Calculated properties

formula	system	method	remark	NQCC C_Q for ²H [MHz]	EFG asymmetry parameter η
low-density amorphous InGaZnO4 (5.53 g/cm³)	H atom (of a hydroxyl; nearest O at 0.990 and 1.66 Å; its O has Zn at 2.01 Å (which has 4 O), Ga at 2.09 Å (5 O), In at 2.25 Å (6 O)) at interstitial H (charge -1; as a hydroxyl; nearest metals Zn at 2.4 Å, Ga at 2.4 Å, Ga at 2.5 Å, Ga at 2.6 Å and In at 2.7 Å)	HSE06 on r2SCAN geometries	such values missed their lab check, which had only other elements; a learned potential made the glass; metals trap two of the electrons, and in HSE06 such forms are almost never as stable as charge +1; includes a lasting rearrangement of the glass	0.209	0.05
Ga-Zn-O in the amorphous phase (Ga:Zn at. ratio 2:1)	H atom (of a hydroxyl; nearest O at 0.984 and 1.88 Å; its O has Zn at 1.94 Å (which has 4 O), Zn at 2.03 Å (3 O), Zn at 2.10 Å (4 O)) at interstitial H (charge -1; as a hydroxyl; nearest metals Zn at 2.6 Å, Zn at 2.6 Å, Zn at 2.6 Å, Zn at 2.7 Å and Zn at 2.7 Å)	HSE06 on r2SCAN geometries	such values missed their lab check, which had only other elements; a learned potential made the glass; metals trap two of the electrons, and in HSE06 such forms are almost never as stable as charge +1; includes a lasting rearrangement of the glass	0.236	0.01
amorphous In-Ga-Zn oxide (In:Ga:Zn = 5:1:3)	H atom (neighbours Ga at 1.70 Å (which has 3 O), In at 2.39 Å (5 O); nearest O at 2.66 and 2.84 Å) at an O vacancy holding one H (charge +1; as H on metal; the missing O was bonded to 2 In, 1 Ga and 1 Zn; nearest metals Ga at 2.0 Å, In at 2.3 Å, In at 2.5 Å, Zn at 2.5 Å and In at 3.4 Å)	r²SCAN	such values missed their lab check, which had only other elements; a learned potential made the glass	0.044	0.22